We ran r²SCAN on CdAgSbS$_4$ (space group I$\bar{4}$) and found that its ΔE$_f$ is -0.32 eV atom⁻¹.
We ran PBEsol on CuPS$_3$ (space group P4$_2$/mnm) and found that its ΔE$_f$ is -0.27 eV atom⁻¹.